First-principles data

| Formula | Case | Functional | Remark | Bader partial charge of niobium at rest, not at the saddle point [e] | Bader volume of Nb at rest [Å³] | Magnetic moment of Nb at rest (not at a saddle point) [μ_B] | First-neighbour distance of the Nb atom at its local energy minimum [Å] |
|---|---|---|---|---|---|---|---|
| an extra Nb atom in amorphous WN | relaxed from the largest voids, mean over sites | r2SCAN meta-GGA | a learned potential made the glass | 1.81 | 11.8 | 0.0 | 2.03 |
| interstitially incorporated Nb in amorphous Ta2N | largest-void insertion with ionic relaxation, mean of the per-site values | r2SCAN meta-GGA | a learned potential made the glass | 0.85 | 15.0 | 0.0 | 2.17 |